Simulation summary

NbCrGaC(11-20) in P63mc, 4.5 Å thick film
functional: GGA-PBEsol
mean distance to the nearest neighbour: 2.105 Å
distance between the film's outermost nuclei: 3.056 Å
shortest distance between two atoms: 1.912 Å

BaMg2Sb2 in I4/mmm
functional: HSE06
calculated widest gap near the Fermi level: 0.857 eV
calculated gap between filled and empty levels: 0.857 eV

Rh2PdSi2 in P4/mbm
functional: r²SCAN
density of states within about 0.4 eV of the Fermi level: 0.357 states/eV per atom

CaIr4Si2 in P42/mnm
functional: r2SCAN+SOC
density of states within about 0.4 eV of the Fermi level: 0.585 states/eV per atom